First-principles data

crystal; symmetry; functional; remark; ΔE_f [eV per atom]
Au4Si; C2221; r²SCAN+SOC; doubtful: it includes the strain energy of another functional's geometry; -0.02